DFT results

Task: estimate the r2SCAN+U result for UIn2TlI6 in R3.
Answer: effective mass of holes in the a–b plane 4.8 m_e

Q: What does r2SCAN+rVV10 give for Pt3Cs2Po4 in Fmmm?
A: The effective hole mass parallel to b is 0.38 m_e, the hole effective mass along a is 0.86 m_e and the effective mass of holes in the c direction is 1.1 m_e.

Q: What does r2SCAN+rVV10 give for SnUBr6 in P-1?
A: The effective mass of holes at 7° to the a-axis is 44 m_e.

Q: What does r2SCAN give for SrZnSe2O8 in R-3?
A: The effective mass of holes in the a–b plane is 4.5 m_e and the effective mass of holes in the c direction is 12 m_e.

Task: estimate the r2SCAN result for ZnMgS2 in Pna2_1.
Answer: effective mass of holes in the c direction 1.4 m_e, hole effective mass along a 1.7 m_e and effective hole mass parallel to b 1.8 m_e

Q: What does r2SCAN+rVV10 give for Sr2P2Se6 in R-3?
A: The effective mass of holes in the a–b plane is 0.88 m_e and the effective mass of holes in the c direction is 1.4 m_e.

Q: What does r2SCAN give for monazite-type PbSeO4?
A: The effective mass of holes at 13° to the c-axis is 1.4 m_e, the effective hole mass parallel to b is 4.8 m_e and the hole eff. mass (13° from bc-plane normal) is 11 m_e.

Q: What does r2SCAN give for lammerite (Cu3(AsO4)2) in P21/c?
A: The effective mass of holes at 10° to the c-axis is 3.4 m_e and the hole eff. mass (10° from bc-plane normal) is 7.3 m_e.

Task: estimate the r2SCAN+rVV10 result for TiY3K3S8 in R-3m.
Answer: effective mass of holes in the a–b plane 0.59 m_e and effective mass of holes in the c direction 9.2 m_e

Q: What does r2SCAN+rVV10 give for C22H24S2 in P-1?
A: The hole effective mass along a is 1.2 m_e.

Q: What does r2SCAN give for MoAg3O3F3 in R3?
A: The effective mass of holes in the a–b plane is 2.6 m_e.

Task: estimate the r2SCAN+rVV10 result for C16H10N4O8Zn2 in P2_1/c.
Answer: effective mass of holes in the c direction 1.8 m_e and effective hole mass parallel to b 4.1 m_e